Simulation summary

wurtzite aluminum nitride (space group P6₃mc, #186), interstitial hydrogen next to interstitial hydrogen, charge 0, C3v symmetry / PBEsol at r2SCAN's lattice / bond length r(H–H) in the defect center 0.765 angstrom
beta-gallium oxide (space group C2/m, #12), interstitial hydrogen next to interstitial hydrogen, charge 0, Cs symmetry / HSE06 at r2SCAN's lattice (remark: the structure may be metastable in r2SCAN) / bond length r(H–H) in the defect center 0.739 angstrom
θ-alumina, interstitial hydrogen next to interstitial hydrogen, charge 0, Cs symmetry / PBEsol at r2SCAN's lattice / bond length r(H–H) in the defect center 0.763 angstrom